DFT results

* orthorhombic ScInCaSe<sub>3</sub> (space group Cmcm): DFT-PBEsol (remark: doubtful) average high-frequency dielectric constant 9.614, isotropically averaged refractive index n(λ → ∞) 3.101
* rhombohedral CsYIn<sub>2</sub>Cl<sub>6</sub> (space group R3): DFT-r2SCAN average high-frequency dielectric constant 3.119, isotropically averaged refractive index n(λ → ∞) 1.766, optical anisotropy Δn (n<sub>e</sub> − n<sub>o</sub>) -0.033
* hexagonal LiO, (11-20) biaxial strain, ε = +2%: DFT (LDA) average high-frequency dielectric constant 3.157, isotropically averaged refractive index n(λ → ∞) 1.777